At the rev-vdW-DF2 level, PNCl2 in Cmc21 shows a formation energy from the elements of -0.67 eV per atom. Experiment gives P4N4Cl8 (phase not stated) a formation enthalpy of -259.2 kcal/mol (relative to white phosphorus).
According to r2SCAN meta-GGA, AgAuLi4Sb2 in P-4m2, no. 115 (2/2 SL) has a formation energy from the elements of -0.56 eV per atom.
At the PET-OMat-S (machine-learned potential) level, BaNi2S6Sr in P-3m1, no. 164 (2/2 SL) shows a formation energy from the elements of -0.88 eV per atom.
At the r2SCAN meta-GGA level, In2Rh in P4/mmm, no. 123 shows a formation energy from the elements of -0.41 eV per atom.
According to rVV10, ordered Zr0.5Ti0.5S2 in C2/m, no. 12 has a formation energy from the elements of -1.55 eV per atom.
According to SevenNet-0 (machine-learned potential), Hf4Rh2Ti3Zr3 in R-3m, no. 166 (1/1 SL) has a formation energy from the elements of -0.21 eV per atom.
At the mBEEF level, AsHgP in Pmma, no. 51 (1/1 SL) (remark: doubtful: it includes the strain energy of another functional's geometry) shows a formation energy from the elements of 0.11 eV per atom.
According to BEEF-vdW, BrCe2ClSe2 in P-4m2, no. 115 (1/1 SL) (remark: doubtful: it includes the strain energy of another functional's geometry) has a formation energy from the elements of -1.94 eV per atom.
According to LAK, CoCrGe in P6_3/mmc, no. 194 (remark: doubtful: it includes the strain energy of another functional's geometry) has a formation energy from the elements of 0.17 eV per atom.
At the r2SCAN meta-GGA level, CdCoRhTa in I-4m2, no. 119 (remark: doubtful: it includes the strain energy of another functional's geometry) shows a formation energy from the elements of -0.10 eV per atom.
According to BLYP, AgAu2Mg4Rh in R-3m, no. 166 (remark: doubtful: it includes the strain energy of another functional's geometry) has a formation energy from the elements of -0.57 eV per atom.
At the DFT (PBEsol) level, Br3Cl3GeLiNaPb in R3, no. 146 (1/1 SL) shows a formation energy from the elements of -1.27 eV per atom.
At the HSE06 hybrid DFT level, CsKCAs2 in Cm (3 + 3 superlattice) shows a formation energy from the elements of -0.01 eV per atom.
According to r2SCAN meta-GGA, Ba2Ag4Zn2SiGe in Pmm2 (1 + 1 superlattice) has a formation energy from the elements of -0.22 eV per atom.
At the r²SCAN+rVV10 level, Hf3Zr3Pt4Ni2 in P-1 (2 + 2 superlattice) shows a formation energy from the elements of -0.94 eV per atom.
At the r2SCAN meta-GGA level, AlB2-type CrB2 in P6/mmm (remark: doubtful) shows a formation energy from the elements of -0.34 eV per atom. Experiment gives CrB2 (P6/mmm) a formation enthalpy of -30 kcal/mol (298 K).
At the LAK level, Co3Ni in C2/m (remark: doubtful: it includes the strain energy of another functional's geometry) shows a formation energy from the elements of 0.05 eV per atom.
According to PET-OMat-S (machine-learned potential), Co2PtTi in P4/mmm, no. 123 has a formation energy from the elements of -0.52 eV per atom.
At the vdW-DF-cx level, CdPd2Pt2Sc2Zn in P-4m2, no. 115 (2/2 SL) (remark: doubtful: it includes the strain energy of another functional's geometry) shows a formation energy from the elements of -0.93 eV per atom.
At the rVV10 level, laitakarite (Bi4SSe2) shows a formation energy from the elements of -0.30 eV per atom.
At the r2SCAN meta-GGA level, Cr3Mo3Si2 in R32, no. 155 (1/1 SL) shows a formation energy from the elements of -0.18 eV per atom.
According to vdW-DF-cx, LuTaS4 in P2/m (remark: doubtful: it includes the strain energy of another functional's geometry) has a formation energy from the elements of -1.56 eV per atom.
According to DFT (PBEsol), AlTe in Fm-3m has a formation energy from the elements of -0.22 eV per atom.
At the AM05 level, aluminium diboride (AlB2) in P6/mmm, no. 191 shows a formation energy from the elements of -0.07 eV per atom. In the lab, it shows a formation enthalpy of -67 kJ/mol (hexagonal).